IrSF in P3m1, external pressure of 2 GPa
functional: DD-PBE0
calculated smallest valence-to-conduction band gap at the same k-point: 2.887 eV

barium magnesium selenide (Ba2MgSe3) in Immm
functional: GGA-PBEsol
frequency of the lowest Γ-point optical mode (negative values denote imaginary frequencies): -118.5 cm⁻¹
direction-averaged optical dielectric constant: 6.189
strong-absorption edge at α = 10 × 10⁴ cm⁻¹: 2.553 eV
R at 589 nm: 26.21 %
n at 589 nm: 3.095
imaginary refractive index (589 nm): 0.090

Hf-Ti-Cu compound HfTiCu in P4/nmm
functional: GGA-PBEsol
remark: without LO-TO splitting
ω_max(Γ): 292 cm⁻¹

PtCoO2 delafossite
functional: SG4
density of states N(E) averaged over approximately E_F ± 0.2 eV: 0.193 states/eV per atom
mean magnitude of the group velocity on the Fermi surface: 5.954 10⁵ m/s

Li2O in Pnma, +1.2% biaxial strain in the (001) plane
functional: rigid-ion Morse (force field)
E_strain: 0.956 meV per atom
mean in-plane stress (negative in compression): 1.577 GPa

Ti4BN3 in Pm-3m
functional: r²SCAN
V/N: 9.9 Å3/atom

CaSr2InO in P4/mmm
functional: DFT-LDA
V/N: 24.6 Å3/atom

ordered Sn0.5Si0.5S2 in I-4
functional: HSE
calculated bandgap energy: 3.57 eV

Cu2CdSiSSe3 in Cm, -1.6% uniaxial strain along [100]
functional: r2SCAN+rVV10
V/N: 21.1 Å3/atom

Pb2CGe in P3m1
functional: GGA-PBEsol
frequency of the lowest Γ-point optical mode (negative values denote imaginary frequencies): 14.15 cm⁻¹

AlB2-type TiB2 in P6/mmm, +1.2% biaxial strain in the (10-10) plane
functional: r²SCAN
frequency of the lowest Γ-point optical mode (negative values denote imaginary frequencies): 495.8 cm⁻¹

Mg2TeH2 in I4/mmm
functional: HSE
density of states N(E) averaged over approximately E_F ± 0.2 eV: 0.091 states/eV per atom

PdAl2 in Fm-3m
functional: optB88-vdW
density of states N(E) averaged over approximately E_F ± 0.2 eV: 0.395 states/eV per atom
mean magnitude of the group velocity on the Fermi surface: 10.55 10⁵ m/s

NbMo2SiC4 in P3m1
functional: GGA-PBEsol
density of states N(E) averaged over approximately E_F ± 0.2 eV: 0.123 states/eV per atom
G_VRH: 68.67 GPa
Young's modulus (Voigt–Reuss–Hill average): 186.6 GPa
c11: 352.7 GPa
c12: 279.8 GPa
c13: 122.3 GPa

barium gold oxide (Ba5Au2O8) in I4/mmm
functional: HSE06+BSE
E_b^exc of the direct-exciton ground state: 1.031 eV

TiTeHI in R3m
functional: r2SCAN+D3(BJ)
frequency of the lowest Γ-point optical mode (negative values denote imaginary frequencies): 91.93 cm⁻¹

Ag4Al4S5O3 in P1
functional: r²SCAN
m_e*: 0.29 m₀

W-Pt-Cd compound WPtCd in P4/nmm, -1.5% equibiaxial strain in (001)
functional: r²SCAN
V/N: 16.6 Å3/atom

D019 WCo3 in P63/mmc, -1.5% biaxial strain in the (10-10) plane
functional: EAM (force field)
E_strain: -35.23 meV per atom
mean in-plane stress (negative in compression): 6.676 GPa

Sn2SiGeO8 in I-4m2
functional: r2SCAN+D3(BJ)-ATM
static ε_r: 14.0

ZrZnIn2 in P4/mmm
functional: r²SCAN
remark: without LO-TO splitting
ω_max(Γ): 208 cm⁻¹

BaAu2AgZn2 in C2/m
functional: r2SCAN+D3(BJ)
density of states N(E) averaged over approximately E_F ± 0.4 eV: 0.343 states/eV per atom

lithium titanium sulfide (Li4TiS4) in I-42m
functional: r²SCAN
ΔE_f: -1.52 eV per atom

niobium nickel silicide (NbNi2Si2) in I4/mmm
functional: vdW-DF2
V/N: 13.8 Å3/atom

In4SbBi3 in P-43m
functional: rev-vdW-DF2
frequency of the lowest Γ-point optical mode (negative values denote imaginary frequencies): 19.16 cm⁻¹

ordered SnYCuAs1.5P0.5 in Cm
functional: PET-MAD-S 1.6 (machine-learned potential)
V/N: 22.8 Å3/atom

Ru-Ir-Ag compound RuIr2Ag in P3m1
functional: TASK
calculated bandgap energy: 0.00 eV

tin molybdenum sulfide (SnMoS4) in Cm, +4.5% equibiaxial strain in (100)
functional: TM
calculated bandgap energy: 0.00 eV

FeB-type lanthanum monosilicide
functional: OFR2
remark: doubtful: the cell isn't fully relaxed
ΔE_f: -0.79 eV per atom
lab value: formation enthalpy = -130 kJ/mol (298 K)

HfTi2GeO8 in Cmmm
functional: HSE
calculated bandgap energy: 3.45 eV

copper cobalt phosphide (CuCoP) in F-43m
functional: MACE-MPA-0 (machine-learned potential)
G_VRH: 57.90 GPa
Young's modulus (Voigt–Reuss–Hill average): 156.1 GPa
c11: 260.7 GPa
c12: 125.7 GPa
c44: 52.27 GPa
Poisson's ratio (Voigt–Reuss–Hill average): 0.348

ordered BaZn2AlSi0.5Ge0.5 in Amm2, -2.25% [001] uniaxial strain
functional: HSE
calculated bandgap energy: 0.00 eV